Formula & Symmetry & Method & Remark & E_form [eV/atom] \\
\hline
cubic LiBaBiTeO₆ & F4̄3m & SevenNet-l3i5 (machine-learned potential) & - & -1.59 \\
orthorhombic YCdSn₂ & Amm2 & PET-MAD-S 1.6 (machine-learned potential) & - & -0.34 \\
orthorhombic Ca₂NbSnO₆ & Pmm2 & SevenNet-l3i5 (machine-learned potential) & - & -2.37 \\
CuPt-ordered GaP₀.₅As₀.₅ & - & PBE & - & -0.37 \\
hexagonal ordered Mg₀.₇₅Zn₀.₂₅Se & P6̄m2 & PW91 & - & -1.06 \\
BaCu2Se2 & I4/mmm & PBE & - & -0.85 \\
Sn3ZnO4 & Cm & rev-vdW-DF2 & - & -1.28 \\
monoclinic Lu₄HfO₄Se₄ & C2/m & PBEsol & doubtful: it includes the strain energy of another functional's geometry & -2.80 \\
tetragonal ZrOSe & I4̄m2 & PBEsol & - & -1.67 \\
trigonal MoHfP₂ & P3̄m1 & LDA & - & -0.95 \\
tetragonal Fe₉CoPd₂ & P4/mmm & MACE-MPA-0 (machine-learned potential) & - & 0.04 \\
tetragonal K₂PbSnCl₆ & P4/mmm & r2SCAN & - & -1.56 \\
PtCuAl2 & P4/mmm & PBE & - & -0.58 \\
rhombohedral ordered In₀.₇₅Ga₀.₂₅P & R3m & MACE-MPA-0 (machine-learned potential) & - & -0.26 \\
tetragonal InAl₂P₃ & I4̄m2 & PET-MAD-S 1.6+D3(BJ) (machine-learned potential) & - & -0.58 \\
HfTaWC3 & C2/c & revTPSS & doubtful: it includes the strain energy of another functional's geometry & -0.60 \\